First-principles data

Compound & Symmetry & System & Functional & Remark & Result \\
\hline
polar orthorhombic (Pca21) Hf0.5Zr0.5O2 with Ga on 3.12% of the cation sites and F on 1.56% of the anion sites & - & stress-free, one quasi-random Zr16Hf15GaO63F cell & HSE06 & not checked against measurements & theoretical band gap (counting any defect levels) 5.72 eV \\
IGZO (InGaZnO$_{4}$) & - & primary knock-on oxygen atom, layered, Ga/Zn-ordered structure, axes b < a < c, bonded to 3 In and 1 Zn, 182-atom cell at 0 K, kicked along [-0.74 1 -0.52], 51° from pointing at a bonded neighbour, on a line that passes 0.7 Å from the Ga atom 3.8 Å ahead, one trajectory after a recoil of 17.2 eV & r2SCAN molecular dynamics & may be off, as a trajectory didn't conserve energy well & kinetic energy of the struck atom (at 3.12 fs) 16.16 eV; kinetic energy of the struck atom (at 3.91 fs) 15.65 eV; kinetic energy of the struck atom (at 5.49 fs) 14.51 eV; kinetic energy of the struck atom (at 8.8 fs) 12.46 eV; kinetic energy of the struck atom (at 12.37 fs) 10.70 eV; kinetic energy of the struck atom (at 18.28 fs) 7.25 eV \\
Si(001)-(2×1):H surface, apart from the reacting sites & - & reaction Ga(CH3)3(g) → Ga(CH3)2* + CH3* (dissociative adsorption) at neighbouring atoms of two dimers in one row (bare Si and bare Si), 2.36 nm² supercell & r2SCAN+rVV10 & not checked against measurements & adsorption energy before reaction (negative if bound) -0.73 eV; reaction energy (from the separated reactants to the product) -3.00 eV \\
wurtzite BeO & P63mc & Sr on Be's site, with the pure elements as reservoirs & HSE06 & not checked against measurements & formation energy with Fermi level in mid gap 5.60 eV; most stable charge with Fermi level in mid gap 0.00 e; formation energy with Fermi level at valence band top (charge +1) 5.03 eV; formation energy with Fermi level at valence band top (charge 0) 5.60 eV; formation energy with Fermi level at valence band top (charge -2) 23.36 eV \\
OH-terminated m-ZrO$_{2}$($\bar{1}$11) (4.5 bridging OH nm⁻²) & - & C atom (bonded to 2 F and C) of intact adsorbed hexafluorobutadiene, adsorbate coverage of 0.75 per nm² & PBEsol ΔSCF on r2SCAN+rVV10 geometries & its lab check passed, but had no case like this & core-level C 1s binding energy (from the vacuum level of the adsorbate-free surface, calibrated to one measured line) 294.05 eV \\
wurtzite Ga$_{0.67}$Sc$_{0.33}$N(0001) capacitor with Re(0001) electrodes under short-circuit boundary conditions & - & 8 ML (cation planes), minority cation in zigzag chains, hcp Re strained in-plane to the film, single domain, plane index counted from the interface P points away from & r2SCAN+rVV10 & not checked against measurements; an interface reacted & mean cation Bader charge in cation plane 1 1.34 e; mean cation Bader charge in cation plane 2 1.70 e; mean cation Bader charge in cation plane 3 1.70 e; mean cation Bader charge in cation plane 4 1.70 e; mean cation Bader charge in cation plane 5 1.70 e; mean cation Bader charge in cation plane 6 1.70 e \\
interstitial H atom close to the interface between Al$_{2}$O$_{3}$ and 4H-SiC(0001) & - & 2.4 Å inside the a-Al$_{2}$O$_{3}$ layer from interface 2, the (000$\bar{1}$) C face of 4H-SiC, 1 O bonding in the +1 charge state, 2 Al in the -1 charge state & r²SCAN & one site in one model; shallow levels aren't counted; its depth differs with its charge & stable charge with the Fermi level at the VBM of 4H-SiC 1 e; stable charge with the Fermi level at the CBM of 4H-SiC -1 e \\
reaction HfCp2* → Hf(Cp)* + (Cp)* on Si-terminated HfSi(210) (axes b < c < a) & - & - & harmonic transition-state theory on RPBE//rev-vdW-DF2 & DFT didn't follow the whole path & log10 of the forward rate constant in s⁻¹ (200 °C) 7.3; log10 of the forward rate constant in s⁻¹ (300 °C) 8.4; log10 of the forward rate constant in s⁻¹ (400 °C) 9.1; log10 of the backward rate constant in s⁻¹ (300 °C, per site at unit coverages) 4.3 \\
AlN(0001) with 0.75 F per top-layer Al atom & - & surface Al atom (bonded to F and 3 N; 1.7 Å below the adsorbate-free surface's top heavy atom; one of 3 alike) beside intact adsorbed SiMe3Cl, adsorbate coverage of 1.00 per nm² & PBEsol ΔSCF on r2SCAN+rVV10 geometries & its lab check passed, but had no case like this; the slab has an unscreened polarization field; the slab's own field lowers the top's lines by roughly 0.55 eV against the substrate's; at best metastable, as a reacted form is lower; a bond of the surface opens & core-level Al 2p3/2 binding-energy shift (relative to the substrate's own line) -0.32 eV \\
Hf–O bond cleavage of the Hf(OH)$_{3}$–OZr(OH)$_{3}$ cluster (a doped/mixed HfO$_{2}$ model) by HF$_{2}$⁻ in water & - & 3 extra explicit H2O, [etchant] = 1 M, incoming ligand coordinates to the metal first & ωB97M-V/SMD//B3LYP-D4 & this method missed its lab check; the metal has fewer neighbors than in many solids, so may react far more easily than its film; the metal may hold too few waters; ωB97M-V's barriers on metals are below measured ones; forms with a further bridge, which can be much lower, were left out & gas-phase electronic part of the Gibbs energy barrier at 25 °C 46.6 kJ/mol; continuum solvation part of the Gibbs energy barrier at 25 °C 6.9 kJ/mol; zero-point part of the Gibbs energy barrier at 25 °C -0.9 kJ/mol; thermal enthalpy part of the Gibbs energy barrier at 25 °C -2.6 kJ/mol; entropic (-TΔS) part of the Gibbs energy barrier at 25 °C 4.6 kJ/mol \\
an O vacancy with added H near the interface of amorphous SiO2 on monolayer MoS2 & - & 1.8 Å into the amorphous SiO2 from interface 1 & HSE06+D3(BJ) & one site in one model; a metastable level; the passivant doesn't stay bonded at the defect; includes a wider rearrangement of the stack; an unsure charge correction; this method missed its lab check & transition level above valence band of monolayer MoS2 (+3/+2) 0.80 eV \\
bare wurtzite ZnO(10-10) & - & ordered monolayer of the thiol C11H25NS (R-SH → RS* + H*, R = 11-aminoundecyl, H* on a surface anion), 4.47 molecules per nm², 3 per cell & rev-vdW-DF2 & - & number of gauche bonds in the tails 0 per cell; mean number of bonds to the surface 1.33 per molecule; mean bond length from the molecule's S to the surface's Zn 2.32 Å \\
the gas-phase insertion SiCl(CH3)3 + SiF2 → CH3Si(CH3)2SiClF2 & - & - & PW6B95-D3(BJ)//ωB97X-D3(BJ) & the same calculation in ωB97M-V missed its lab check on activation energies & activation enthalpy at 298 K (from separated reactants, singlet path) 56.7 kJ/mol \\
Y at the Σ7 (21-30)[0001] symmetric tilt grain boundary in hcp Ru & - & one solute atom per 0.61 nm² & r²SCAN & not checked against measurements; the host has moments that may be an artifact & free-surface segregation energy from a substitutional site in bulk Ru (negative if bound) (solute left where the cleavage finds it) -3.80 eV \\
InGaZnO4 (R3m) with Mn on 11.1% of the Ga sites (1.4×10²¹ cm⁻³) & - & crystal with Ga and Zn in separate layers, periodic array of neutral dopants, at the undoped r2SCAN lattice, no spin-orbit coupling & r²SCAN & not checked against measurements & dopant scattering potential for electrons (rms matrix element times cell volume, between states 0.73 Å⁻¹ apart and 1.51 eV from the band edge) 52 eV Å³ \\
anatase titanium dioxide & I4$_{1}$/amd, #141 & Mn$_{\mathrm{Ti}}$, total magnetic moment 2 μB for q = +1 and 3 μB for q = 0 & HISS & the same atoms are lower as another defect; the spin is unsure; may be a broken-symmetry spin state; the host itself traps this carrier about as well; this method missed its lab check & transition level above valence band (+1/0) 1.27 eV; transition level below conduction band (+1/0) 3.20 eV \\
Ga$_{3}$AlP$_{4}$ & P$\bar{4}$3m, #215 & Pt$_{\mathrm{Ga}}$, atomically ordered alloy, each species in equilibrium with its pure elemental phase & HSE06 & a hybrid suits this metal reservoir poorly; not checked against measurements & formation energy with Fermi level in mid gap 1.90 eV; most stable charge with Fermi level in mid gap -1 e; formation energy with Fermi level at valence band top (charge +1) 1.37 eV; formation energy with Fermi level at valence band top (charge 0) 1.90 eV; formation energy with Fermi level at valence band top (charge -1) 3.04 eV; formation energy with Fermi level at valence band top (charge -2) 4.54 eV \\
the reaction SiClF2* → SiF2* + Cl* on Si-terminated ZrSi2(021) (axes c < a < b) & - & - & rev-vdW-DF2 & this method missed its lab check & activation barrier from the adsorbed reactant 0.52 eV \\
amorphous phase of In-Ga-Zn-O with 4:1:1 cation stoichiometry & - & In atom (bonded to 5 O at 2.06 to 2.31 Å) (the lower in coupling of 2 such), sample 5, generated by quenching, no defect introduced & LAK on r2SCAN geometries & such values missed their lab check, which had only other elements; a learned potential made the glass & quadrupole coupling C_Q of ¹¹⁵In -225 MHz \\
pristine Ta(110) & - & ordered monolayer of C6H6O (R-OH → RO* + ½ H2, R = phenyl) & BEEF-vdW on rev-vdW-DF2 geometries & this kind of calculation missed its lab check; at one density or more, a ring has leant over, and binds through its carbons & packing density with the lowest energy per molecule (out of 3.72, 4.35 and 5.21) 3.72 molecules/nm² \\
gas-phase addition WO2Cl2 + SiH3N(CH3)2 → WO(N(CH3)2)(SiH3O)Cl2 & - & - & ωB97X-D3(BJ) & - & activation entropy at 298 K and 1 bar (from separated reactants, singlet path) -209.6 J/(mol K); zero-point contribution to the activation enthalpy (from separated reactants, singlet path) 9.1 kJ/mol \\
Mn(CO)5⁻ + CF3 channel of dissociative attachment to Mn(CF3)(CO)5 in the gas phase & - & - & PBE0-D3(BJ)//ωB97X-D3(BJ) & not checked against measurements; the double hybrid and the other functionals disagree & thermochemical threshold energy at 0 K -0.33 eV \\
tetragonal strontium titanate & - & (Al$_{\mathrm{Ti}}$–F$_{\mathrm{O}}$) defect complex, charge 0, on the O site with 2 Ti at 1.96 Å and 4 Sr at 2.76 Å, atom: O with 1 Al at 1.91 Å, 1 Ti at 1.92 Å and 4 Sr at 2.72 to 2.82 Å, 1.9 Å from the defect & r2SCAN ΔSCF & such values missed their lab check & core-level O 1s binding-energy shift (relative to the same site in the perfect crystal) 0.06 eV; core-level O 1s binding-energy shift (relative to the mean over O's sites in the perfect crystal) 0.05 eV; initial-state part of the O 1s shift (relative to the same site in the perfect crystal) -0.19 eV; final-state (screening) part of the O 1s shift (relative to the same site in the perfect crystal) 0.25 eV \\
LiIr3 & Imm2 & (101) top surface, current in that plane and perpendicular to [11-1], single crystal with fully diffuse surfaces & r2SCAN + a Boltzmann size-effect model & not checked against measurements; its bulk resistivity comes from a calculation that missed its lab check & square-wire resistivity at 295 K (5 nm wide) 35.7 μΩ cm; square-wire resistivity at 295 K (10 nm wide) 26.3 μΩ cm; square-wire resistivity at 295 K (20 nm wide) 21.6 μΩ cm \\
reaction Rh(CH2CHCHCH2)(Cp)* + O* → Rh(CH2CHCHCH2)* + cyclo[CH(O)CHCHCHCH]* on Rh(100) & - & - & harmonic transition-state theory on rev-vdW-DF2 & this method missed its lab check on barriers; only an estimate, as no saddle converged & log10 of the backward rate constant in s⁻¹ (300 °C, per site at unit coverages) 1.0 \\
alpha-bismuth telluride & - & Si$_{\mathrm{Bi}}$ & r2SCAN+rVV10 & - & Bader charge of the Si atom (defect charge +1) 0.71 e; Bader charge of the Si atom (defect charge -1) 0.43 e \\
α-quartz SiO2 & P3221 & Hf on Si's site next to interstitial Cu, charge +2, spin 1/2, about C1 symmetry, nucleus: O with 2 Si at 1.62 to 1.65 Å, 2.61 Å from the atom with the most spin & r2SCAN on HSE06 geometries & in a test radical the isotropic part was over 25% off the all-electron value & isotropic ¹⁷O hyperfine coupling a -10.9 MHz; axial ¹⁷O hyperfine coupling b (A∥ = a + 2b) -3.14 MHz \\
P vacancy with added F near the interface of Al$_{2}$O$_{3}$ on In-terminated InP(001) & - & 2.0 Å below interface 1 on the InP side, top Al$_{2}$O$_{3}$/cation-terminated InP(001) interface & HSE06 & one site in one model & net spin moment (charge state -2) 0.00 μB; length of the F atom's shortest bond, to In (charge state -2) 2.129 Å; intrinsic atomic orbital (IAO) charge of the F atom (charge state -2) -0.56 e \\
Ir(MeCp)(cod) adsorbed on Ir(111) precovered with 5.0 O per nm² & - & 1.61 nm² cell, cod: 1,5-cyclooctadiene & rev-vdW-DF2 & - & shortest bond from adsorbate C to surface Ir 2.16 Å; longest Ir-C bond length within the adsorbate 2.35 Å; longest C-C bond length within the adsorbate 1.54 Å; C-H bond length within the adsorbate 1.18 Å \\
amorphous TiB$_{2}$ with one Ti atom replaced by Sb & - & averaged over sites & PBEsol on r2SCAN geometries & not checked against measurements; a learned potential made the glass & substitution energy (against bulk Sb and bulk Ti) 4.75 eV \\
the aqueous oxidation of the Ge-Se bond of GeH2(OH)-SeGeH3 (a cluster model of GeSe) by Br2 & - & 3 further explicit waters, etchant at 1 mol/L, multistep oxidation & ωB97M-V/SMD//B3LYP-D4 & this method missed its lab check & electronic energy of the intermediate relative to the separated reactants (with the bond whole) -68.5 kJ/mol; electronic energy of the product complex relative to the separated reactants -145.4 kJ/mol \\
SeWS/SWSe bilayer of Janus WSSe in the AbA BcB configuration & - & out-of-plane pressure of 1 GPa, stacking labeled bottom to top, anions in uppercase & rev-vdW-DF2 & not checked against measurements & valence band maximum relative to the vacuum above -4.702 eV; conduction band minimum relative to the vacuum above -3.694 eV \\